Calculated properties

r2SCAN+rVV10, against HSE06's band edges gives As on Te's site in CdBe4Te5 [I-4m2] a distance of the deepest charge transition level from the closer band edge of 0.60 eV and an arsenic acceptor ionization energy of 0.60 eV. r2SCAN, against HSE06's band edges gives Zn on Ga's site in Ga3SiCN3 [Pm] a distance of the deepest charge transition level from the closer band edge of 0.92 eV and an acceptor ionization energy of 0.92 eV. r2SCAN+rVV10, against HSE06's band edges predicts that the Li_Mg defect in ordered Mg0.5Zn0.5Se [Pmn21] has a distance of the deepest charge transition level from the closer band edge of 0.56 eV and an E_A − E_V of the dopant of 0.56 eV. r2SCAN, against HSE06's band edges gives the Al_i defect in Hf2ON2 [P1] a distance of the deepest charge transition level from the closer band edge of 0.56 eV.